Simulation summary

Task: estimate the PBE result for tetragonal AuGaGeSe₄ (space group I4̄, #82).
Answer: hole effective mass (harmonic mean over directions) 0.192 m₀, Voigt–Reuss–Hill shear modulus 18.53 GPa, E_VRH 46.73 GPa, C11 47.51 GPa and C12 21.88 GPa

Task: estimate the PBE result for orthorhombic Y₂TiO₅ (space group Cmcm, #63).
Answer: hole effective mass (harmonic mean over directions) 1.557 m₀

Task: estimate the LDA result for tetragonal In₆AlP₇ (space group I4̄m2, #119) (+4.5% (001) biaxial strain, out-of-plane dimension fixed).
Answer: hole effective mass (harmonic mean over directions) 0.089 m₀, strain energy per atom 44.34 meV/atom and half-trace of the in-plane stress tensor (compression negative) 5.983 GPa

Task: estimate the PBE result for rhombohedral CaSc₂HfO₆ (space group R32, #155).
Answer: hole effective mass (harmonic mean over directions) 0.784 m₀

Task: estimate the PBE result for monoclinic ordered Ge₀.₄Si₀.₆ (space group Cm, #8) (under 1 GPa pressure).
Answer: hole effective mass (harmonic mean over directions) 0.161 m₀

Task: estimate the PBE result for InGa3AlN5 (space group Imm2).
Answer: hole effective mass (harmonic mean over directions) 0.366 m₀

Q: What does vdW-DF-cx give for trigonal ordered Na₀.₇₅Li₀.₂₅S (space group P3̄m1, #164) (+2.4% (0001) biaxial strain, out-of-plane dimension fixed) (remark: doubtful)?
A: The hole effective mass (harmonic mean over directions) is 1.217 m₀.

Task: estimate the LDA result for hexagonal ordered W₀.₅Mo₀.₅S₂ (space group P6̄m2, #187).
Answer: hole effective mass (harmonic mean over directions) 0.669 m₀

Task: estimate the revPBE result for wurtzite cadmium telluride (biaxial ε∥ = +1%, (0001) plane).
Answer: hole effective mass (harmonic mean over directions) 0.158 m₀, strain energy per atom 1.418 meV/atom and half-trace of the in-plane stress tensor (compression negative) 0.608 GPa
Experimentally, unstrained CdTe (zincblende, F-43m) has a hole mass of 0.63 m_e (300 K).

Task: estimate the PBE result for KLiTa2O6 (space group Pmm2) (+1.6% uniaxial strain along [010]) (remark: doubtful).
Answer: hole effective mass (harmonic mean over directions) 1.681 m₀

Task: estimate the PBEsol result for NaLa2FeO6 (space group R-3) (+2% biaxial strain in the (11-20) plane, other dimensions held) (remark: doubtful).
Answer: hole effective mass (harmonic mean over directions) 3.959 m₀

Task: estimate the r2SCAN result for a two-dimensional (2D) nanosheet of ZrMo₂O₈ (zirconium molybdate) (biaxial strain ε∥ = +1%) (remark: doubtful).
Answer: hole effective mass (harmonic mean over directions) 5.775 m₀